| crystal | space group | functional | result |
|---|---|---|---|
| K4La3BiO8 | R-3m | DFT (r2SCAN) | quadrupole coupling size (Bi) 11.0 MHz; highest NQR line (Bi) 1.83 MHz |
| tetragonal LaYAu2 intermetallic | P4/mmm, no. 123 | DFT (r2SCAN) | electrons per atom (filled shells, La 5d) 2.2; band centre from the Fermi level (filled shells, La 5d) -2.17 eV; electrons per atom (filled shells, La 4f) 0.2; band centre from the Fermi level (filled shells, La 4f) -1.77 eV; electrons per atom (filled shells, Y 4d) 2.1; band centre from the Fermi level (filled shells, Y 4d) -2.70 eV |
| LaYS2 | R-3m | DFT (r2SCAN) | absorption of a small sphere in water (400 to 700 nm) 58 μm²/μm³; absorption of a small sphere in water (700 to 1350 nm) 5.1 μm²/μm³ |
| triclinic C14H15Cl2NS | P-1, no. 2 | r2SCAN+rVV10 | electron mass (at 17° from the normal to the bc plane) 3.9 m_e; electron mass (at 10° from [11−1]) 4.5 m_e; electron mass (at 7° from [011]) 10 m_e |
| BaZrSe3 | Pnma | r2SCAN+rVV10 | quadrupole coupling size (Zr) 5.04 MHz; highest NQR line (Zr) 1.50 MHz |
| tetragonal Ba2AuIn3Ga4 intermetallic | P-4m2, no. 115 | DFT (r2SCAN) | unscreened plasma energy of free electrons 4.38 eV; least unscreened plasma energy over polarisations 2.95 eV; lowest plasmon 11.13 eV; plasmonic quality −ε1/ε2 at 633 nm 0.15; sunlight absorbed by an opaque piece 38 %; daylight through a 10 nm film 22 % |
| orthorhombic PuPd intermetallic | Pnma, no. 62 | DFT (r2SCAN) | mean Bader basin volume (Pu) 22.8 Å³; mean Bader basin volume (Pd) 23.9 Å³ |
| hexagonal Mg14HfBi intermetallic | P-6m2, no. 187 | DFT (r2SCAN) | mean Bader charge (Mg) 0.62 e; mean Bader charge (Hf) -5.87 e; mean Bader charge (Bi) -2.59 e |
| tetragonal La4PSe3 | I4/mmm, no. 139 | r2SCAN+rVV10 | calculated band gap 0.00 eV |
| WMnRu2 | Fm-3m | DFT (r2SCAN) | electrons per atom (filled shells, W 5d) 4.7; band centre from the Fermi level (filled shells, W 5d) -3.67 eV; electrons per atom (filled shells, Mn 3d) 5.5; band centre from the Fermi level (filled shells, Mn 3d) -2.90 eV; electrons per atom (filled shells, Ru 4d) 7.4; band centre from the Fermi level (filled shells, Ru 4d) -3.14 eV |
| monoclinic bismuth magnesium vanadium oxide Bi2MgVO6 | P21/c, no. 14 | r2SCAN+U shifted to the HSE06 gap | refractive index at long wavelengths 2.43; electronic permittivity 5.90; refractive index at 589 nm 2.56; birefringence at long wavelengths 0.110; birefringence at 589 nm 0.135; onset of direct absorption at 1 per μm 2.75 eV |
| Ba4LaTi5O15 | C2/m | r2SCAN+U | formation energy -3.45 eV/atom |
| trigonal LaYZn2Ga2 intermetallic | P-3m1, no. 164 | DFT (r2SCAN) | interband ε2 (3 eV) 12; interband ε2 (5 eV) 9.3 |
| tetragonal La4Co2Ni intermetallic | I-42d, no. 122 | DFT (r2SCAN) | width of hyperbolic range 0.00 eV; mean interband ε2 from 800 to 2500 nm 51 |
| C12H17NO4 | C2/c | r2SCAN+rVV10 | bulk over shear modulus 2.13; longitudinal sound speed 5.00 km/s; transverse sound speed 2.69 km/s; mean sound speed 3.00 km/s; Debye temperature 436 K; minimum lattice thermal conductivity 1.4 W/(m K) |
| rhombohedral IrTe6Cl3 | R-3c, no. 167 | r2SCAN with spin–orbit coupling | r2SCAN gap with the coupling 0.95 eV |